Within scalar-relativistic PBE0, the isolated neutral P–I diatomic system (lowest-energy spin-unrestricted solution found) (remark: unlike r2SCAN's) is found to have a number of spin-up minus spin-down electrons with the atoms 0.35 Å apart of 0.00.

Within scalar-relativistic ωB97M-V, the isolated neutral Br–Rb diatomic system (lowest-energy spin-unrestricted solution found) (remark: unlike r2SCAN's) is found to have a number of spin-up minus spin-down electrons with the atoms 1.2 Å apart of 0.00 and a number of spin-up minus spin-down electrons with the atoms 1.6 Å apart of 0.00.

an isolated pair of neutral Ca and Te atoms (lowest electronic state found, spin-unrestricted) was studied in scalar-relativistic r²SCAN, where its number of spin-up minus spin-down electrons with the atoms 1.2 Å apart equals 2, its number of spin-up minus spin-down electrons with the atoms 1.3 Å apart equals 2, its number of spin-up minus spin-down electrons with the atoms 1.4 Å apart equals 2, its number of spin-up minus spin-down electrons with the atoms 1.5 Å apart equals 0.00, its number of spin-up minus spin-down electrons with the atoms 1.6 Å apart equals 0.00 and its number of spin-up minus spin-down electrons with the atoms 1.8 Å apart equals 0.00.

the isolated neutral Ar–Bi diatomic system (lowest-energy spin-unrestricted solution found) was studied in scalar-relativistic MP2 (remark: unlike r2SCAN's), where its number of spin-up minus spin-down electrons with the atoms 0.5 Å apart equals 1.

the isolated neutral H–Na diatomic system (lowest-energy spin-unrestricted solution found) was studied in scalar-relativistic r²SCAN, where its number of spin-up minus spin-down electrons with the atoms 0.25 Å apart equals 0.00, its number of spin-up minus spin-down electrons with the atoms 0.3 Å apart equals 0.00, its number of spin-up minus spin-down electrons with the atoms 0.35 Å apart equals 0.00, its number of spin-up minus spin-down electrons with the atoms 0.4 Å apart equals 0.00, its number of spin-up minus spin-down electrons with the atoms 0.45 Å apart equals 0.00 and its number of spin-up minus spin-down electrons with the atoms 0.5 Å apart equals 0.00.

Within scalar-relativistic r²SCAN, an isolated pair of neutral Be and Cs atoms (lowest electronic state found, spin-unrestricted) is found to have a number of spin-up minus spin-down electrons with the atoms 2.6 Å apart of 1, a number of spin-up minus spin-down electrons with the atoms 2.8 Å apart of 1, a number of spin-up minus spin-down electrons with the atoms 3 Å apart of 1 and a number of spin-up minus spin-down electrons with the atoms 3.25 Å apart of 1.

the isolated neutral Na–Xe diatomic system (lowest-energy spin-unrestricted solution found) was studied in scalar-relativistic Hartree-Fock (remark: the basis may hold a barely bound electron too tightly; unlike r2SCAN's), where its number of spin-up minus spin-down electrons with the atoms 0.35 Å apart equals 3.

the isolated neutral P–Mo diatomic system (lowest-energy spin-unrestricted solution found) was studied in scalar-relativistic r²SCAN, where its number of spin-up minus spin-down electrons with the atoms 0.2 Å apart equals 3, its number of spin-up minus spin-down electrons with the atoms 0.25 Å apart equals 3, its number of spin-up minus spin-down electrons with the atoms 0.3 Å apart equals 3, its number of spin-up minus spin-down electrons with the atoms 0.35 Å apart equals 3, its number of spin-up minus spin-down electrons with the atoms 0.4 Å apart equals 1 and its number of spin-up minus spin-down electrons with the atoms 0.45 Å apart equals 1.